amorphous Si2N2O, reaction Si-N + CH3OH → Si-OCH3 + H-N of one molecule with one Si-N bond, at one 1.69 Å bond picked as typical, with the attacked Si bonded to 1 O and 3 N, and the leaving N to 3 Si at angles of 90° and 156° to the bond, in the product | r2SCAN+rVV10 (remark: a learned potential made the glass; other bonds change too; the attacked bond doesn't fully break) | Si–N distance (attacked atom to leaving atom): 1.84 angstrom | Si···O separation of the attacked centre and the guest molecule's O: 1.86 angstrom | distance d(O–H) between the molecule's O and the H being transferred: 3.31 angstrom | N(leaving)–H(transferred) distance: 1.02 angstrom